compound	symmetry	system	functional	result
tetragonal Al1 Ge1 La1	I4$_{1}$md, #109	in the LaNiGe lattice	r²SCAN	mean nearest-neighbour distance 2.647 angstrom; Al-site bond length averaged over the 3 nearest neighbours 2.406 angstrom
tetragonal ordered AlP$_{0.8}$As$_{0.2}$	I-4m2, #119	-	PET-OMAD-S+D3(BJ) (machine-learned potential)	C$_{44}$ 54.20 GPa; Poisson's ratio (Voigt–Reuss–Hill average) 0.291; hardness (Vickers, empirical estimate) 6.174 GPa; longitudinal wave velocity of the polycrystalline aggregate 7.143 km s⁻¹; speed of sound (shear waves, polycrystal) 3.879 km s⁻¹; θ$_{D}$ from elastic constants 471.6 K